First-principles data

1. dysprosium ruthenium phosphide DyRu2P2 (space group I4/mmm): DFT (r2SCAN) crystallographic density D_x 9.15 g cm⁻³, energy relative to competing phases -27 meV atom⁻¹, DOS at E_F 0.37 per eV per atom
2. CuAl2SiP3Se (space group Pmn21): DFT (r2SCAN) crystallographic density D_x 3.33 g cm⁻³, atomisation energy per atom 4.08 eV atom⁻¹
3. Sr2MgTeO6 (space group R-3): DFT (r2SCAN) computed direct band gap 3.60 eV
4. TiP2S6 (space group Fdd2), temperature: 300: r²SCAN+rVV10 4-phonon to total scattering rate ratio for heat-carrying modes (phonon BTE, r2SCAN, 300 K) 14 %, mean free path above which phonons carry half of the heat at 300 K (Boltzmann transport, r²SCAN) 32.6 nm